Simulation summary

We ran DFT (PBE) on SnAuLu in #186 (external pressure of 4.5 GPa) and found that its density of states at the Fermi level is 0.148 states/eV per atom.
We ran DFT (PBEsol) on NiPtSi in #194 (external pressure of 7.5 GPa) and found that its density of states at the Fermi level is 0.512 states/eV per atom.
We ran DFT (PBEsol) on SiIn in #225 and found that its density of states at the Fermi level is 0.487 states/eV per atom and its average band velocity magnitude at EF is 12.48 10⁵ m/s.
When PtPdGe2 in #26 is calculated with DFT (PBEsol), the density of states at the Fermi level is 0.289 states/eV per atom and the ΔE relative to P4mm is -67.23 meV per atom.
When hexagonal close-packed Ru is calculated with WC (remark: doubtful), the density of states at the Fermi level is 0.798 states/eV per atom.
When SrSc2NbO6 in R32 (at 1.5 GPa) is calculated with r²SCAN+SOC, the density of states at the Fermi level is 0.532 states/eV per atom.
When WLiO2 in #166 is calculated with DFT (PBEsol), the density of states at the Fermi level is 0.208 states/eV per atom and the average band velocity magnitude at EF is 8.222 10⁵ m/s.
We ran LDA (VWN) on InBi in F-43m and found that its density of states at the Fermi level is 0.105 states/eV per atom.
When Al2PBi in #166 (-2.4% equibiaxial strain in (0001)) is calculated with DFT (PBE), the density of states at the Fermi level is 0.392 states/eV per atom and the average band velocity magnitude at EF is 11.04 10⁵ m/s.
We ran r2SCAN meta-GGA on ordered PbSi1.5Ge2.5 in #119 and found that its density of states at the Fermi level is 0.023 states/eV per atom.
When NbSn2S3Se3 in P3m1 is calculated with rev-vdW-DF2, the density of states at the Fermi level is 0.330 states/eV per atom.
When ordered Si0.5Ge0.5 in #194 is calculated with DFT (PBEsol), the density of states at the Fermi level is 0.355 states/eV per atom, the average band velocity magnitude at EF is 11.29 10⁵ m/s, the modulus of rigidity (Hill average) is 28.09 GPa, the polycrystalline Young's modulus (Hill) is 75.57 GPa and the ΔE relative to Cm is 250.4 meV per atom.
We ran r²SCAN+SOC on CdCu3O4 in Pm (at 15 GPa) and found that its density of states at the Fermi level is 0.829 states/eV per atom.
When Co2Cu2InGa in P-6m2 is calculated with DFT-LDA, the density of states at the Fermi level is 0.708 states/eV per atom, the DOS spin polarization near EF is -38.13 % and the largest local spin magnetic moment μ_spin is 0.949 μ_B.
When ReSnO5 in #107 (external pressure of 1.5 GPa) is calculated with DFT-LDA, the density of states at the Fermi level is 0.358 states/eV per atom.
We ran DFT (PBE) on CuZnH3 in Pm-3m and found that its density of states at the Fermi level is 0.224 states/eV per atom.
When Cd2Ge2SSeTe2 in Pm is calculated with rev-vdW-DF2, the density of states at the Fermi level is 0.147 states/eV per atom.
When TaN in P63/mmc is calculated with r²SCAN+rVV10, the density of states at the Fermi level is 0.262 states/eV per atom, the average band velocity magnitude at EF is 4.697 10⁵ m/s and the ΔE relative to P-62m is 288.4 meV per atom.
When PbRu2HfO6 in P4/mmm is calculated with rVV10, the density of states at the Fermi level is 0.621 states/eV per atom.
We ran DFT (PBE) on a 2D form of ordered ZrSe1.5Te0.5 (in the Mo2Se3Te lattice) and found that its density of states at the Fermi level is 0.594 states/eV per atom.
We ran LDA+SOC on ZrSrSi2 in #38 and found that its density of states at the Fermi level is 0.528 states/eV per atom and its average band velocity magnitude at EF is 3.914 10⁵ m/s.
When ZnCoRuSi in #216 (external pressure of 6 GPa) is calculated with DFT (PBE) (remark: doubtful), the density of states at the Fermi level is 1.205 states/eV per atom.
When rock-salt TiN in Fm-3m (-1% uniaxial strain along [001]) is calculated with DFT-LDA, the density of states at the Fermi level is 0.386 states/eV per atom, the average band velocity magnitude at EF is 7.624 10⁵ m/s, the energy relative to the unstrained structure is 1.932 meV per atom and the longitudinal stress in uniaxial tension (+) or compression (−) is -6.956 GPa.
We ran DFT (PBE) on TaGeSi in #107 (+2% uniaxial deformation along [110]) and found that its density of states at the Fermi level is 0.289 states/eV per atom, its average band velocity magnitude at EF is 7.643 10⁵ m/s, its energy relative to the unstrained structure is 6.470 meV per atom and its longitudinal stress in uniaxial tension (+) or compression (−) is 6.635 GPa.